DFT results

We ran transition-state theory on rev-vdW-DF2//r2SCAN+rVV10 (no better than guessing on published processes) on the initial uptake of HfCl4 after the inhibitor 3-hexyne (100 Pa; a full layer wherever it stays) on natively oxidised molybdenum (modelled by amorphous MoO3 with 4.1 OH per square nanometre) against amorphous SiO2 with 4.1 OH per square nanometre (precursor at 10 Pa) (remark: this method missed its lab check on sticking probabilities; first steps on ideal surfaces, not a film's selectivity; one patch of a glass that a learned potential made; the slab has a lower form; this approach missed its lab check on selectivity; uptake on oxidised Mo is rough) and found that its orders of magnitude in uptake-rate ratio, oxidized Mo over SiO2, at 150 °C is -0.1, its orders of magnitude in uptake-rate ratio, oxidized Mo over SiO2, at 250 °C is 0.0 and its orders of magnitude in uptake-rate ratio, oxidized Mo over SiO2, at 350 °C is 0.2.